Calculations on tetragonal lanthanum iron aluminum oxide La3FeAl2O9 (No. 123) (ε_[001] = -2%, uniaxial) with DFT-PBEsol yield a calculated band gap of 0.0 eV.